Simulation summary

SiSn (Pmna), (100) surface, 8.3 Å film, hydrogen-capped
functional: SevenNet-l3i5 (machine-learned potential)
surface formation energy with respect to the bulk and H2 molecules: 0.418 J/m2

SnGe2 (I41/amd), (001) surface, 9.0 Å film, hydrogen-capped
functional: r2SCAN+D3(BJ)+SOC
remark: doubtful: it includes the strain energy of another functional's geometry
surface formation energy with respect to the bulk and H2 molecules: 0.571 J/m2